r2SCAN run on InSbSTe₂ (space group Imm2) finished: DOS near EF (about ±0.2 eV) = 0.444 states/eV per atom
MS2 run on NiIr5 (space group Cmmm), +2% biaxial strain in the (001) plane finished: DOS near EF (about ±0.2 eV) = 1.246 states/eV per atom
PBEsol run on Mn2CuGa (space group F-43m) finished: DOS near EF (about ±0.2 eV) = 0.506 states/eV per atom, average Fermi velocity = 2.333 10⁵ m/s, spin polarization ratio near the Fermi energy = -40.90 %, maximum spin magnetic moment on a single atom = 2.747 μB
HSE06 run on ZrTaAu₈ (space group Cmmm) finished: DOS near EF (about ±0.2 eV) = 0.400 states/eV per atom
WC run on CuPb4S2Te3 (space group I4mm) finished: DOS near EF (about ±0.2 eV) = 0.377 states/eV per atom
LAK run on Sr₃PtAl₂InSn₂ (space group Amm2) finished: DOS near EF (about ±0.2 eV) = 0.391 states/eV per atom
vdW-DF-C09 run on Mg₃YLu₂Rh₂Au (space group Amm2) finished: DOS near EF (about ±0.2 eV) = 0.584 states/eV per atom
rev-vdW-DF2 run on Sc₄Bi₂SeS (space group I4̄m2) finished: DOS near EF (about ±0.2 eV) = 0.541 states/eV per atom
HSE06 run on InSn (space group P6̄m2) finished: DOS near EF (about ±0.2 eV) = 0.498 states/eV per atom
r2SCAN run on WAs2 (space group Cmc21) finished: DOS near EF (about ±0.2 eV) = 0.180 states/eV per atom, energy per atom referenced to the C2/m structure = 51.47 meV/atom
rev-vdW-DF2 run on TaPt2S2Se4 (space group P3m1), +2% uniaxial strain along [11-20] finished: DOS near EF (about ±0.2 eV) = 0.297 states/eV per atom, strain energy Es = 2.887 meV/atom, tension-positive uniaxial stress = 2.183 GPa
r2SCAN run on MoPd₃Rh₅ (space group Imm2) finished: DOS near EF (about ±0.2 eV) = 0.961 states/eV per atom